First-principles data

At the r²SCAN+rVV10 level, polar orthorhombic (Pca21) ZrO2 with Sc on 6.25% of the cation sites and compensating vacancies on 1.56% of the O sites ((111) film at +1% biaxial strain, one quasi-random Zr30Sc2O63 cell, uniform polarization reversal with oxygen crossing the cation planes, through Pbcm) (remark: not checked against measurements) shows a polarisation switching barrier of 140.8 meV per formula unit, an energy difference between the reversed and initial states at fixed dopant positions of -1.0 meV per formula unit, a spontaneous polarization P$_s$ (half the switched charge along c) of 67.8 μC/cm² and an out-of-plane spontaneous polarization of 38.9 μC/cm². According to r²SCAN, a Zn atom (bonded to 4 O at 1.95 to 1.98 Å) in amorphous InGaZnO4 (cooled at 270 K/ps) (defect-free, quenched sample 6) (remark: such values missed their lab check; a learned potential made the glass) has a ⁶⁷Zn quadrupolar coupling constant C_Q of 8.2 MHz and a quadrupole asymmetry parameter η of 0.68. According to r²SCAN+rVV10, NiCp2 adsorbed on bare Ge(100), with buckled dimers (p(2×2)) (coverage 0.78 per nm², intact) (remark: partly dissociated, with a bond stretched by over 18%) has a net atoms-in-molecules (Bader) charge on the adsorbate of -0.25 e, an adsorption-induced vacuum level shift of -0.60 eV and an absolute Hirshfeld spin moment of the adsorbate of 0.00 μ_B. According to r²SCAN on HSE06 geometries, Y$_{i}$ in c-silicon (charge +1, spin 1, about C3v symmetry, nucleus: Si with 4 Si at 2.35 to 2.36 Å, 5.97 Å from the atom with the most spin, mean of 6 alike) (remark: the ground state is unsure; the isotropic part lacks core polarization) has an isotropic HFCC of ²⁹Si of -6.31 MHz and a ²⁹Si anisotropic hyperfine parameter b (with A∥ = a + 2b) of -0.35 MHz. According to B2GP-PLYP-D3(BJ)//ωB97X-D3(BJ), the electron-induced dipolar dissociation of gaseous ReBr$_3$ into Br⁻ and ReBr$_2$⁺ (remark: not checked against measurements) has a thermochemical threshold E$_{th}$(0 K) of 8.19 eV. According to r²SCAN on r²SCAN+rVV10 geometries, a Mo atom (in C6H6Mo; bonded to 6 C, and to O and 3 Ru of the surface) of reacted Mo(C6H6)2 (split into C6H6Mo (on O and Ru) and C6H6 (with no bond to the surface)) on Ru(0001), with a quarter layer of O in hcp hollows (2×2) (coverage 0.99 per nm²) (remark: other products may be lower) has a net Bader charge of the molybdenum atom in the ground state of 1.11 e, a final-state Bader charge of Mo, including the core-hole charge of 0.71 e and an adsorbate Bader electron gain in the core-hole state (overstates charge transfer) of 1.22. At the GGA-PBEsol level, Ce-doped polar orthorhombic (Pca2_1) ZrO$_2$ with Ce on 6.25% of cation sites, the dopants filling adjacent cation planes normal to the polar phase's c axis in turn (σ = 0, Zr$_{30}$Ce$_2$O$_{64}$ simulation cell, monodomain, direction 1 = longest axis, direction 3 = +P defined from the fluorite structure) (remark: not checked against measurements) shows a piezoelectric coefficient d$_{33}$ of -3.0 pm/V, a piezoelectric coefficient d$_{31}$ of -2.0 pm/V, a piezoelectric coefficient d$_{32}$ of -3.3 pm/V, a piezoelectric coefficient d$_{15}$ of -2.6 pm/V, a piezoelectric coefficient d$_{24}$ of 9.8 pm/V and a d33,f piezo coefficient of a clamped thin film (c-axis direction) of -4.81 pm/V. According to r²SCAN, an O atom (neighbours Ga at 1.84 Å (which has 3 O), Ga at 1.86 Å (4 O), Zn at 1.97 Å (4 O); 2.79 Å from the defect) at an O vacancy (charge +1; the missing O was bonded to 2 Ga and 1 Zn; nearest metals Ga at 1.6 Å, Zn at 2.0 Å, Ga at 2.5 Å, Zn at 2.9 Å and Ga at 3.1 Å) in amorphous ternary oxide containing gallium and zinc in a mole ratio of 2 to 1 (remark: a learned potential made the glass; this form is never the stable one in HSE06) has a s-channel spin population in the atom's projector augmented-wave sphere of 0.007 electrons and a p-projected spin density integrated over the atomic PAW sphere of 0.042 electrons. According to r²SCAN+rVV10//rev-vdW-DF2, the reaction Rh(cod)(Cp)* → Rh(cyclo[CCHCHCHCH])(cod)* + H* on Rh(111) precovered with 3.8 NH per nm² (1.57 nm² cell, cod: 1,5-cyclooctadiene) (remark: the same calculation in rev-vdW-DF2 missed its lab check on clean surfaces' barriers; any barrier to entering the layer is left out; the slab's lower magnetic state isn't used) has an apparent activation energy relative to the gas-phase reactant of -1.10 eV. According to PBE0-D3(BJ)//ωB97X-D3(BJ), the vapor-phase conversion of MoF$_6$ and SiH(CH$_3$)$_3$ into MoHF$_5$ and SiF(CH$_3$)$_3$ by exchange of ligands (remark: not checked against measurements; part of the path wasn't followed, so the barrier may be higher) has an activation enthalpy at 298 K relative to the separated reactants on the singlet surface of 55.0 kJ/mol. At the GGA-PBEsol level, the band of the Zn-C stretch of CH2 bonded to C and Zn (one mode per cell) at the reacting site after the step O-H* + ZnEt2 → O-ZnEt* + C2H6 on hydroxylated monoclinic HfO2(-111), with 2.3 terminal OH and 2.3 bridging OH per nm² (1.3 nm² cell) (remark: not checked against measurements; the product may have lower forms) shows an absolute IR intensity A per cell (E-field perpendicular to the surface) of 1.6 km/mol. At the r²SCAN level, alumina in No. 167 (corundum phase, [0001] compression, transverse and shear stresses relaxed) shows a lowest phonon frequency at 20% compressive strain (small-supercell wavevectors, translational modes excluded, negative if imaginary) of 7.06 THz and a lowest phonon frequency at 22% compressive strain (small-supercell wavevectors, translational modes excluded, negative if imaginary) of 6.43 THz. According to rev-vdW-DF2, the reaction SiH3Br* → SiH2Br* + H* on Si-terminated TiSi(210) (axes b < c < a) (remark: this method missed its lab check; it probably has a faster way to split) has an activation energy from the adsorbed reactant of 0.18 eV and an apparent activation energy relative to the gas-phase reactant of -1.43 eV. According to scalar-relativistic LDA, an isolated pair of neutral Cs and Os atoms (lowest electronic state found, relative to the separate atoms) (remark: not checked against measurements) has an interaction energy at a separation of 0.9 Å of 513.3 eV, an interaction energy at a separation of 1 Å of 323.4 eV and an interaction energy at a separation of 1.1 Å of 205.3 eV. According to rev-vdW-DF2//r²SCAN+rVV10, the reaction MoO2Cl2 → MoOCl2* + O* on clean TiC(100) (surface cell area 1.21 nm²) (remark: not checked against measurements; a structure isn't fully relaxed) has a final-state energy with products adsorbed, relative to reactants at infinite separation of -2.07 eV. At the r²SCAN on HSE06 geometries level, the H$_{i}$-v$_{N}$ complex in hexagonal boron nitride (at the measured lattice, charge -1, spin 1/2, about Cs symmetry, nucleus: B with 3 N at 1.42 to 1.46 Å, 2.62 Å from the atom with the most spin, mean of 2 alike) shows a ¹¹B quadrupolar coupling constant C$_Q$ of 3.62 MHz and a site spin magnetisation (Voronoi-cell integration) of 0.020 electrons. At the PBE0-D3(BJ)//ωB97X-D3(BJ) level, the gas-phase ion-pair formation e⁻ + Ti(SiH3)(OMe)3 → Ti(OMe)3⁺ + SiH3⁻ + e⁻ (remark: not checked against measurements) shows a thermochemical threshold E$_{th}$(0 K) of 7.32 eV. At the RPBE//rev-vdW-DF2 level, the surface reaction MoO$_2$(CH$_3$)Br(ads) + H(ads) → MoO$_2$Br(ads) + CH$_4$(ads) on Mo(111) shows an E$_a$ relative to separately adsorbed reactants of 0.72 eV. At the rev-vdW-DF2 level, an ordered monolayer of the thiol C11H24S (R-SH → RS* + H*, R = undecyl, H* on a surface anion) on bare anatase TiO2(101) (2.58 molecules per nm², 1 per cell) (remark: this kind of calculation missed its lab check; such tilts were far too large; protons moved, so the layer isn't quite the equation's product) shows a cant angle of the chains from the surface normal of 62 degrees. According to LAK + Boltzmann transport with a constant mean free path, InS$_2$Ta in No. 187 (crystal structure from r2SCAN) (remark: the same calculation in r2SCAN missed its lab check; a component's sign depends on the scattering that is assumed; so anisotropic that a polycrystal's value can lie far from the mean) has an ordinary R$_H$ at 295 K (H ∥ a, low-field limit, negative if electron-like) of 4.53 ×10⁻¹⁰ m³/C, a low-field ordinary Hall coeff. (295 K, B ∥ c, n-type negative) of 2.78 ×10⁻¹⁰ m³/C and a direction-averaged ordinary low-field Hall coefficient R$_H$ at 295 K (negative for electrons) of 3.94 ×10⁻¹⁰ m³/C. According to r²SCAN, a rocksalt (RS) Al$_{0.67}$Sc$_{0.33}$N supercell with 12.5 substitutional Ca atoms per 100 cation sites and 4.17 compensating vacancies per 100 N sites (cell and ions relaxed to zero stress, single Al$_{26}$Sc$_{16}$Ca$_6$N$_{46}$ SQS cell) (remark: not checked against measurements) has an a lattice parameter of 4.361 Å. At the r²SCAN+rVV10 level, one NH3 molecule in hydrogenated amorphous silicon carbide (a-SiC:H, 42 at.% H, Si$_{40}$C$_{44}$H$_{60}$ cell) (solute at rest in its lowest-energy site in one amorphous cell, centred 1.76 Å from the nearest atom of the solute-free host, minimum solute–host separation r(H–H) = 1.82 Å) (remark: the glass is a bond-switching model) shows a highest harmonic eigenfrequency of the guest with the glass immobilised of 3460 1/cm, a 2nd highest harmonic frequency of the guest (host atoms fixed) of 3410 1/cm, a guest harm. vib. freq. (3rd highest, glass fixed) of 3310 1/cm, a 4th highest harmonic vibrational wavenumber of the guest in the rigid glass of 1600 1/cm, a 5th highest harmonic vibrational wavenumber of the guest in the rigid glass of 1590 1/cm and a 6th highest harmonic vibrational wavenumber of the guest in the rigid glass of 1310 1/cm. According to harmonic transition-state theory on optB88-vdW//rev-vdW-DF2, the elementary step AlHI* + * → AlI* + H* on Al$_3$Ti(110) with Al termination (remark: the same calculation in rev-vdW-DF2 missed its lab check on barriers) has a log10(k$_f$/s⁻¹) at 200 °C of 9.6, a log10(k$_f$/s⁻¹) at 300 °C of 10.3, a log10(k$_f$/s⁻¹) at 400 °C of 10.8 and a log10 of the backward rate constant in site⁻¹ s⁻¹ at 300 °C and unit coverages of 11.0. According to r²SCAN, O-site F in amorphous In-Zn mixed oxide ([In]:[Zn] = 1:1) (charge +1, as a fluoride ion, with F bonded to Zn at 2.16 Å, Zn at 2.17 Å, Zn at 2.29 Å, In at 2.36 Å) (remark: a learned potential made the glass) has a highest defect-mode frequency in the harmonic, fixed-host approximation of 292 1/cm and an atoms-in-molecules (AIM) charge on that fluorine atom of -0.81 e.